Simulation summary

With PBE0, we obtain for ScInAlN₃ (Cm) a calculated minimum direct energy gap of 3.941 eV.
Calculations on In₄P₃As (P4̄m2) with PBE yield a lattice parameter a of 4.255 angstrom, a cell length c of 12.02 angstrom, a density of 4.786 g/cc and an average distance from each atom to its closest neighbor of 2.597 angstrom.
Calculations on FeCo₂Te₄ (C2/m) (at 2.5 GPa) with PBE yield a volume of 19.2 A^3/atom.
Calculations on lanthanum yttrium oxide (R3̄c) with MS2 yield an effective mass of electrons of 1.12 mₑ.
Calculations on ScGaAl₂N₄ (Pm) (+1.5% uniaxial strain along [010]) with PBEsol yield a static k value of 10.8.
With LDA (VWN), we obtain for Li₂F (P3̄m1) a DOS within ~0.2 eV of EF of 0.137 states/eV per atom.
With LAK, we obtain for Sn₂Si₃C₅ (P3m1) (remark: doubtful: it includes the strain energy of another functional's geometry) a formation energy of 0.34 eV per atom.
Calculations on WC-type niobium nitride (+2.4% biaxial strain in the (10-10) plane, other dimensions held) with PBE yield a DOS within ~0.2 eV of EF of 0.099 states/eV per atom.
With PBEsol, we obtain for zinc metaphosphate (Cc) (+2% uniaxial strain along [100]) a hole conductivity effective mass (directional harmonic mean) of 5.234 mₑ, a strain energy Es of 1.048 meV per atom and a σ (uniaxial, tension positive) of 1.478 GPa.
With PET-MAD-S 1.6+D3(BJ) (machine-learned potential), we obtain for HfPtS₄ (P2/m) (remark: without LO-TO splitting) a maximum zone-center phonon frequency (no LO-TO splitting) of 339 cm-1.
With rev-vdW-DF2, we obtain for a two-dimensional (2D) nanosheet of WMoS₄ a valence band maximum below the vacuum level of 6.01 eV.
With LDA, we obtain for BaPd₂CSe (P4mm) (+2% biaxial strain in the (100) plane) a calculated band gap of 0.00 eV.